a mean-field microkinetic model on rev-vdW-DF2 (worse than guessing on published processes) run on thermal atomic layer deposition of MoSi2 from MoBr4 followed by SiCl4 and then H2 on the Mo/Si-terminated (110) surface of tetragonal MoSi2, doses: 10 Pa for 2 s then 100 Pa for 10 s then 100 Pa for 10 s, with 5 s purges (remark: this model missed its lab check; growth from the precursor alone may be false; self-limited growth, off the film's composition) finished: net growth per cycle (GPC) of Mo at 300 °C = 0.91 atoms/nm², net growth per cycle (GPC) of Si at 300 °C = 0.28 atoms/nm², net growth per cycle (GPC) of Mo at 400 °C = 2.3 atoms/nm², net growth per cycle (GPC) of Si at 400 °C = 0.00 atoms/nm²
HISS + transition-state theory with a kT/h prefactor run on In DB (neighbors: 2 P, 1 O) near the Al2O3/InP(001) interface (In-terminated InP), 0.4 Å into the InP from interface 2, the lower cation-terminated (001) face of InP against Al2O3, total charge +1, reaction: In-H + H on an anion → bare In + H2 (remark: one path at one site in one model; not checked against measurements) finished: base-10 logarithm of the zero-point-corrected forward rate in s⁻¹ at 125 °C = 3.0, base-10 logarithm of the zero-point-corrected forward rate in s⁻¹ at 400 °C = 7.3
harmonic transition-state theory on r2SCAN+rVV10//rev-vdW-DF2 run on surface reaction Ta(CH3)3Cl2* → Ta(CH3)3Cl* + Cl* over Si-terminated TaSi2(10-12) with a preadsorbed Cl density of 7.9 per nm², A = 1.53 nm² (remark: the same calculation in rev-vdW-DF2 missed its lab check on clean surfaces' barriers; the surface itself rearranges; the layer rearranges into a lower form than its reference; the layer has a lower arrangement that the search missed; counts from the reactant's rearranged layer; the top may be too high, as its layer is in a higher form than the reactant's; may include a further rebuilding of the surface; no saddle was found on the path; may be too fast, as any rise to the separated fragments isn't counted) finished: log10 of the forward rate constant in s⁻¹ at 200 °C = 1.4, log10 of the forward rate constant in s⁻¹ at 300 °C = 3.8, log10 of the forward rate constant in s⁻¹ at 400 °C = 5.5
r2SCAN ΔSCF on r2SCAN+rVV10 geometries run on low-cristobalite SiO2 (101) facet terminated by single silanols at 4.9/nm², O atom (in C7H9MgO3; bonded to C and O; one of 2 alike) of the adsorbed product of the step O-Mg(EtCp)* + O3 → O-Mg(EtCpO3)* (earlier: Mg(EtCp)2 binds at O-H and loses EtCp as EtCpH), coverage 0.61 × 10¹⁴ cm⁻² (remark: its lab check passed, but had no case like this; the product may have lower forms) finished: initial-state contribution to the substrate-referenced oxygen 1s binding-energy shift = 0.52 eV
r2SCAN on HSE06 geometries run on rutile germanium dioxide (P42/mnm, tetragonal), vanadium replacing Ge, charge 0, spin 1/2, about D2h symmetry, nucleus: O with 2 Ge at 1.88 Å and 1 V at 1.92 Å, 1.92 Å from the atom with the most spin, mean of 2 alike finished: ¹⁷O quadrupole coupling constant = 5.90 MHz, atomic spin population (Voronoi partitioning) = -0.016 electrons
RPBE on r2SCAN geometries run on TiC (Fm-3m), In migration by the vacancy mechanism, on C's site, paired with a vacancy of C (remark: not checked against measurements; activation energies built on it missed their lab check) finished: Em (3D) = 2.85 eV, energy of the highest solute–vacancy exchange transition state above the lowest-energy solute–vacancy pair = 1.69 eV
DFT-PBEsol run on uncovered (111) face of iridium, band of the bend of CH bonded to two C and Pt (the 3rd highest in wavenumber of 4 such; one mode per cell) at the reacting site after the step Pt(MeCp)Me3 → C9H15Pt* + H* (Pt(MeCp)Me3 dissociates at a C-H bond of the ring's methyl), simulation cell of 1.0 nm² (remark: not checked against measurements; the product may have lower forms) finished: integrated IR absorption intensity per cell, polarised along the surface normal = 0.0 km/mol
r2SCAN+rVV10 run on Ru(0001), with a quarter layer of O in hcp hollows (2×2), band of the up-and-down vibration of H bonded to three Ru (2 modes per cell) at the reacting site after the step H2 → H* + H* (H2 dissociates at a bond to H), 1.0 nm² cell (remark: such values missed their lab check in r2SCAN+rVV10; the product may have lower forms) finished: minimum harmonic wavenumber among the band's modes = 1172 cm-1, harmonic vibrational frequency of the band's highest mode = 1194 cm-1